Formula  Space group  Case  Functional  Work function [eV]
La2PdAs2  P63/mmc  (0001) surface, ending in half a plane of La over PdAs  r2SCAN+rVV10  2.0
ScHf2Fe3(101)  #123  HfFe termination above ScFe  DFT (r2SCAN)  3.4
Cu2MgGeTe4(110)  #121  Te termination above 2 Cu  r2SCAN+rVV10  5.4
Ba4SrAu3(102)  #9  Ba4SrAu2 termination above Au  DFT (r2SCAN)  2.5
Ca2PdAl3(10-11)  #194  Ca termination above Ca and 2 Al  DFT (r2SCAN)  2.2
TiTa3N4(211)  #221  N (out of Ta2N2) termination above TiTaN2  DFT (r2SCAN)  4.3
Sr2MgPt4Sn3(101)  #115  MgPt termination above PtSn  DFT (r2SCAN)  4.1
CuCo2S4 (copper cobalt sulfide)  #227  (111) slab, Co termination above Cu  DFT (r2SCAN)  4.1
TiRu4Al3(101)  #139  half a layer of Ru termination above Ti  DFT (r2SCAN)  4.1
Co2Al5(10-11)  #194  Al termination above 2 Co  DFT (r2SCAN)  4.5
Nb3P(110)  #82  Nb termination above Nb, Nb and P  DFT (r2SCAN)  3.5
NbZnAl  Imma  (101) surface, ending in Nb over Zn  DFT (r2SCAN)  3.9